Computed values

gaseous Hf(NMe2)(OEt) (name: (dimethylamido)(ethoxo)hafnium) was studied in ωB97M-V//ωB97X-D3(BJ) (remark: more diffuse functions might bind the anion more), where its Hf(5d) character of the attached electron's orbital at the anion's equilibrium geometry equals 92 %, its weight of the relaxed anion's excess-electron orbital outside the span of the occupied free-atom shells equals 7 % and its root-mean-square orbital radius r_rms of the excess electron (relaxed anion) equals 1.8 Å.
Within PBE0-D3(BJ), gaseous Ru(hfac)2 (hfac: hexafluoroacetylacetonato) is found to have an E(singlet) − E(triplet) of 57.4 kJ mol⁻¹.
A C atom (in C3H9Si; bonded to 3 H and Si; one of 3 alike) of the adsorbed product of the step O-H* + SiMe3(NMe2) → O-SiMe3* + HNMe2 on GaN(0001) surface with 3/4 of the topmost Ga atoms terminated by OH and the remaining 1/4 by H2O (coverage 0.95 per nm²) was studied in r²SCAN ΔSCF on r²SCAN+rVV10 geometries (remark: not checked against measurements; the slab has an unscreened polarization field; the surface is metastable, as it has a lower form; the product may have lower forms), where its C 1s binding energy shift vs. C bound to 3 H and Si in gas-phase DMATMS equals -0.93 eV, its initial-state contribution to ΔE_B(C 1s), referenced to the C site with one Si and 3 H neighbors in (CH3)3SiN(CH3)2(g) equals 0.11 eV and its C 1s XPS shift, final-state part (ref. C bonded to 3 H and 1 Si in SiMe3(NMe2) gas) equals -1.04 eV.
N,N'-dimethylacetamidine adsorbed on α-cristobalite SiO2(101) with 4.9 single silanols per nm² (coverage 0.61 per nm², intact) was studied in ωB97M-V//r²SCAN+rVV10 (remark: the same calculation in r2SCAN+rVV10 missed its lab check; at best metastable, as a reacted form is lower in r2SCAN+rVV10), where its energy of adsorption, negative when adsorption is favorable equals -1.16 eV.
Within HSE06 at r²SCAN's lattice, the Be_Si defect in diamond cubic Si (Fd-3m) (charge -1, C3v but nearly Td symmetry) is found to have an average Be–Si bond length (3 bonds of the defect Be, 64-site supercell) of 2.211 Å.
Within detailed balance with unit sticking on optB88-vdW//rev-vdW-DF2, CH4 adsorbed on the Si-terminated HfSi(210) surface (b < c < a) (remark: the same calculation in rev-vdW-DF2 missed its lab check on binding energies) is found to have a log10 of the desorption rate constant in s⁻¹ at 200 °C of 11.3, a log10 of the desorption rate constant in s⁻¹ at 300 °C of 11.7 and a log10 of the desorption rate constant in s⁻¹ at 400 °C of 12.0.
The Fe_Al defect in alpha-Al2O3 (net spin 4 μB at charge -1 and 3 μB at charge -2) was studied in HISS + one-dimensional multiphonon theory with HSE06 coupling (remark: other routes probably dominate; depends on where the coupling is taken; such values missed their lab check badly, and real capture can be far faster), where its σ_n(T = 300 K) for direct multiphonon capture of an electron at a defect of charge -1 equals 3.7e-19 cm².
the gas-phase reaction Pt(CO)3(SMe2) → Pt(CO)3 + Me2S was studied in a collision-limit estimate on PBE0-D3(BJ) (remark: not checked against measurements), where its log10(k∞,max/s⁻¹) at 200 °C equals 12.6.
an adsorbed Ir monomer on compressively strained Cu(111) (3%, biaxial) was studied in r²SCAN+rVV10 (remark: this method missed its lab check on metal adatoms), where its atomic adsorption energy with respect to the isolated atom (negative means binding) equals -4.203 eV.
The reaction O-[C4H12NSi]* + MoCl5 → O-MoCl4* + [C4H12NSi]Cl* at a full inhibitor layer of bis(dimethylamino)dimethylsilane (bound by SiMe2(NMe2)2 + H* → SiC4H12N* + C2H7N; 2.0 per nm²), less one molecule per cell, on amorphous TiO2 film surface with an areal OH density of 4.1/nm² (1.46 nm² cell) was studied in rev-vdW-DF2//r²SCAN+rVV10 (remark: not checked against measurements; one patch of a glass that a learned potential made), where its ΔE_rxn (separated reactants → adsorbed products) equals -0.66 eV.
Within r2SCAN, an O atom (bonded to 4 In; 3.22 Å from the defect) at interstitial H (charge -1; as H on metal; nearest metals In at 1.8 Å, In at 2.6 Å, In at 2.7 Å, In at 3.0 Å and In at 3.1 Å) in amorphous indium-zinc oxide (5:1 In:Zn) (remark: not checked against measurements; a learned potential made the glass; usually not the lowest form at this charge; without the cell's charged background, about 0.2 eV higher per unit of positive charge; with the core hole its sign may differ) is found to have an O 1s binding energy shift in the initial-state approximation, relative to the O mean in the pristine film of 0.61 eV and an O 1s BE shift (initial state only, same atom, defective minus pristine) of -0.04 eV.
the third transition state in the aqueous cleavage of the Si-N bond of SiF3-N(SiH3)2 (a cluster model of silicon nitride) by HF with HCl (3 further explicit waters, etchant at 1 mol/L, its parts already together, associative path; at this point: Si-O forms and H transfer) was studied in B3LYP-D4/C-PCM, where its Si–N distance to the leaving group equals 1.954 Å, its magnitude of the imaginary frequency ν‡ equals 71 cm⁻¹, its interatomic distance r(Si-O) for the developing bond equals 3.012 Å and its angle θ between the incipient bond and the bond to the leaving group (LG) equals 85 degrees.